Computed values

* MoSn2 (space group P6_222, hexagonal): PBE formation energy 0.20 eV atom⁻¹
* ordered PtS0.5Se0.5Te (space group Pm, monoclinic), neutral platinum on the tellurium site (Pt_Te) (site 1 of 2), supercell of 24 atoms: rev-vdW-DF2 electronic density of states near the Fermi level (within about 0.4 eV) 0.311 states/eV per atom
* Ta2Nb2CN3 (space group C2/m), (010) surface, 6.0 Å film: MACE-MPA-0 (machine-learned potential) specific surface energy 2.19 J m-2
* ordered AlP0.5As0.5 (space group R3m, rhombohedral): LDA (remark: doubtful: it includes the strain energy of another functional's geometry) formation energy -0.53 eV atom⁻¹
* ZnSe2O5 (space group Pbcn): revPBE+D3(BJ) (remark: doubtful: it includes the strain energy of another functional's geometry) formation energy -0.59 eV atom⁻¹; vs experiment: formation enthalpy -888.3 kJ/mol (298 K, approximate, derived from dissolution enthalpy, acid solution calorimetry)
* In3Al3S2Se4 (space group Cm, monoclinic): PBE+D3(BJ) formation energy -0.60 eV atom⁻¹
* Mg3S2Se (space group P-3m1), As substituting for Se, 1 in 4: r2SCAN (remark: doubtful: the moment doesn't fit the electron count, so bands are partly filled on this k-mesh) net μ_spin per cell 0.778 μ_B, maximum local spin moment 0.247 μ_B
* ScGaAl2O6 (space group R3), neutral Sc vacancy, 40-atom cell: PBEsol average displacement of first-nearest-neighbor atoms away from the defect site 0.153 Å, largest displacement magnitude among host-lattice atoms 0.200 Å